Calculated properties

When a Ce2IrIn8(001) slab (P4/mmm) (CeIn-terminated, with 2 In beneath and, on the other side, terminated by 2 In, with CeIn beneath) is calculated with r2SCAN, the surface energy γ̄ (mean of top and bottom surfaces) is 0.86 J m⁻² and the average isotropic surface stress (positive = tensile) is 1.1 N/m. We ran r²SCAN+rVV10 on a Cd3TeS2(132) slab (Fdd2) (Cd3TeS2-terminated, with Cd3TeS2 beneath) and found that its surface energy γ̄ (mean of top and bottom surfaces) is 0.48 J m⁻² and its average isotropic surface stress (positive = tensile) is 0.2 N/m. We ran r²SCAN+rVV10 on a Ba3SrS4(111) slab (P4/mmm) (BaS-terminated, with SrS beneath and, on the other side, BaS-terminated, with BaS and SrS beneath) and found that its surface energy γ̄ (mean of top and bottom surfaces) is 0.58 J m⁻², its energy of occupied surface states above the valence band maximum is 0.35 eV and its average isotropic surface stress (positive = tensile) is 0.4 N/m. When a CaLaCuAl7(100) slab (P4mm) (CaAl4-terminated, with LaCuAl3 beneath and, on the other side, LaCuAl3-terminated, with CaAl4 beneath) is calculated with r2SCAN, the surface energy γ̄ (mean of top and bottom surfaces) is 1.08 J m⁻² and the average isotropic surface stress (positive = tensile) is 1.6 N/m. We ran r2SCAN on a La2Ni2SbAs(0001) slab (P-6m2) (NiSb-terminated, with La beneath and, on the other side, La-terminated, with NiAs beneath) and found that its surface energy γ̄ (mean of top and bottom surfaces) is 1.44 J m⁻² and its average isotropic surface stress (positive = tensile) is 1.8 N/m. When an Y8SiTe4Se3(01-12) slab (R-3m) (terminated by 2 Y, with Te2Se2 beneath and, on the other side, terminated by 2 Y, with SiTe2Se beneath) is calculated with r²SCAN+rVV10, the surface energy γ̄ (mean of top and bottom surfaces) is 0.75 J m⁻² and the average isotropic surface stress (positive = tensile) is 1.4 N/m. We ran r2SCAN on a Ca5Pt4Au(001) slab (P4/mmm) (Au-terminated, with Ca beneath and, on the other side, Ca-terminated, with Pt, Ca, Pt, Ca, Pt, Ca and Pt beneath) and found that its surface energy γ̄ (mean of top and bottom surfaces) is 1.03 J m⁻² and its average isotropic surface stress (positive = tensile) is 0.0 N/m. When a HfCuGe(100) slab (Pnma) (terminated by a half-occupied layer of Hf, with Hf beneath and, on the other side, terminated by a half-occupied layer of Hf, with Cu beneath) is calculated with r2SCAN, the surface energy γ̄ (mean of top and bottom surfaces) is 2.12 J m⁻² and the average isotropic surface stress (positive = tensile) is 0.5 N/m. We ran r2SCAN on a SrVOSe2(001) slab (C2/m) (SrSe-terminated, with O beneath and, on the other side, Se-terminated, with V beneath) and found that its surface energy γ̄ (mean of top and bottom surfaces) is 0.45 J m⁻² and its average isotropic surface stress (positive = tensile) is 1.1 N/m. We ran r2SCAN on an YCu4Au(111) slab (F-43m) (Au-terminated, with Cu beneath and, on the other side, terminated by 3 Cu, with Y beneath) and found that its surface energy γ̄ (mean of top and bottom surfaces) is 1.51 J m⁻² and its average isotropic surface stress (positive = tensile) is 0.7 N/m. When a Nb6InSb(110) slab (Pm-3) (InSb-terminated, with 2 Nb beneath and, on the other side, terminated by 2 Nb, with 2 Nb and 2 Nb beneath) is calculated with r2SCAN, the surface energy γ̄ (mean of top and bottom surfaces) is 2.06 J m⁻² and the average isotropic surface stress (positive = tensile) is 3.1 N/m. We ran r2SCAN on a Sc5Co4Ni(100) slab (P4/mmm) (terminated by 5 Sc, with Co4Ni beneath and, on the other side, Co4Ni-terminated, with 5 Sc beneath) and found that its surface energy γ̄ (mean of top and bottom surfaces) is 2.07 J m⁻² and its average isotropic surface stress (positive = tensile) is 0.7 N/m.